DFT results

crystal & space group & method & result \\
\hline
Zr-Rh-Ir compound Zr$_4$RhIr & I422 & r²SCAN & electric field gradient V$_{zz}$ at Zr 9.77 ×10²¹ V/m²; EFG asymmetry parameter η at the Zr site 0.89; Zr quadrupolar coupling magnitude 41.6 MHz; highest zero-field quadrupole resonance frequency of the Zr nuclei 11.2 MHz; electric field gradient V$_{zz}$ at Rh -8.92 ×10²¹ V/m²; EFG asymmetry parameter η at the Rh site 0.00 \\
C$_{15}$H$_{15}$IN$_2$O$_4$ & Cc & r2SCAN+rVV10 & 2p orbital population per C atom (occupied states) 2.7; DOS-weighted average of E − E$_{VBM}$ over occupied C 2p states -5.14 eV; 1s orbital population per H atom (occupied states) 0.6; DOS-weighted average of E − E$_{VBM}$ over occupied H 1s states -6.16 eV; 2p orbital population per O atom (occupied states) 4.6; DOS-weighted average of E − E$_{VBM}$ over occupied O 2p states -4.50 eV \\